| Crystal | Symmetry | Case | Method | Result |
|---|---|---|---|---|
| Ba3B14 | P4/mmm | - | r²SCAN+rVV10 | V/N 12.7 Å^3/atom |
| Mn3O(SeO3)3 | C2/m | (100) surface | DFT-r2SCAN | specific surface energy 0.15 J m-2 |
| BiSiS3 | R-3 | - | r²SCAN+rVV10 | formation energy from the elements -0.55 eV/atom |
| Bi2CuO4 | P-1 | - | r²SCAN+U+rVV10 | total magnetic moment per atom 0.00 Bohr magnetons per atom |
| Y4O5Se | P-3m1 | start: r²SCAN | GW (G0W0@r²SCAN) | calculated VBM–CBM gap 4.06 eV |
| Na4BiNb3O12 | R-3 | Cu in an interstitial position | DFT-r2SCAN | E_bind (single Cu interstitial) -0.47 eV; partial atomic volume of a single added Cu atom 17.1 Å3; ΔM_tot of the cell on adding one Cu atom 1 μ_B |
| Ta3WNi2 | Cmmm | - | a learned potential, on a structure that the potential relaxed and DFT didn't | mean atomic volume of the structure optimised with a machine-learned potential and not with DFT 15.05 Å^3/atom; MLIP formation energy (MLIP-relaxed structure, no DFT relaxation) -0.133 eV/atom; MLIP energy above competing phases (MLIP-relaxed structure, no DFT relaxation) 79 meV atom⁻¹ |
| Al2BiAs | I-42d | - | r²SCAN+rVV10 | theoretical density 5.23 g/cm³; energy above the convex hull of competing phases 44 meV atom⁻¹; crystal binding energy relative to isolated atoms 3.53 eV/atom |
| TlCu2Te2 | I4/mmm | - | DFT-PBEsol | total magnetic moment per atom 0.00 Bohr magnetons per atom |
| Cs2Ga2Te5 | C2/c | - | r²SCAN+rVV10 | formation energy from the elements -0.78 eV/atom |
| ZnBeGe2N4 | I-4 | - | B3LYP | calculated minimum vertical gap between the valence and conduction bands 4.07 eV; calculated E_gap with SO coupling 4.06 eV; theoretical density 5.46 g/cm³; energy above the convex hull of competing phases 45 meV atom⁻¹ |
| LiAlC | Pnma | - | TASK | calculated VBM–CBM gap 1.61 eV |
| Ir2Ga | Pnma | neutral vacant Ir site | DFT-r2SCAN | vacancy-induced change in total magnetic moment 0.00 μ_B |
| Y3CuSiS7 | P63 | P on S's site | the study of a defect (r²SCAN, against HSE06's band edges) | E_form (mid-gap Fermi level, growth conditions favoring the defect) 1.34 eV; peak position of the acceptor luminescence band 1.39 eV; classical capture barrier 0.90 eV |
| Nd2NiGeO6 | P2_1/c | - | DFT-r2SCAN | formation energy from the elements -2.70 eV/atom |
| VCo3Si4 | R3 | - | DFT-r2SCAN | calculated VBM–CBM gap 0.00 eV |
| Mg2Be6Te3Se5 | Pm | - | r²SCAN+rVV10, without spin-orbit coupling, over all directions | conduction-band effective mass 0.43 m0 |
| Sr3AlSb3 | Cmce | (1 0 0) slab | r²SCAN+rVV10 | specific surface energy 0.49 J m-2 |
| KNaTa2O6 | Fm-3m | (1 1 0) slab | DFT-r2SCAN | specific surface energy 1.34 J m-2 |
| Pt2CuSi | Pnma | (201) surface | DFT-r2SCAN | vacuum work function 5.22 eV |
| ZrNbSi | I4/mmm | - | DFT-r2SCAN | formation energy from the elements -0.80 eV/atom |
| Ag2SiSe3 | Cmc2_1 | (0 1 0) slab | r²SCAN+rVV10 | specific surface energy 0.33 J m-2 |
| NiRh2O6 | P4_2/mnm | - | DFT-r2SCAN | total magnetic moment per atom 0.23 Bohr magnetons per atom |
| MgCN2 | R-3m | - | DFT-HSE06 | calculated minimum vertical gap between the valence and conduction bands 5.90 eV |